{"formula": "Cd5HgSe4Te2", "sg": "P3m1", "xc": "M06-2X", "theoretical minimum direct energy gap [eV]": 2.974}
{"formula": "ordered In0.2Ga0.2Al0.6N", "sg": "R3m", "case": "+1.5% biaxial strain in the (0001) plane", "xc": "r2SCAN meta-GGA", "mean atomic volume [Å^3/atom]": 12}